First-principles data

Crystal  Symmetry  Case  Theory  Remark  Work function [eV]
ScAlGe(100)  #12  16.4 Å thick  r2SCAN meta-GGA  -  3.47
EuZn2Sn2  P4/nmm  (100) surface, 6.8 Å film  DFT (PBEsol)  -  4.09
CoPt3Cu3(11-20)  #160  4.0 Å thick  DFT (PBEsol)  -  5.02
CaAuZn3  -  thin (100)-oriented layer, roughly 8 Å in thickness, outermost Au sites occupied by Ag  r2SCAN meta-GGA  -  3.59
Mo2Al(10-11)  #164  6.6 Å thick  r2SCAN+SOC  -  3.89
Mn4CuS8  F-43m  (001) surface, 4.6 Å film  r2SCAN meta-GGA  not the ground state  5.66
Mo3N2(10-11)  #167  4.2 Å thick  BEEF-vdW  -  4.05
Ti5Sn  Cmmm  (100) surface, 4.0 Å film  HSE06 hybrid DFT  -  3.86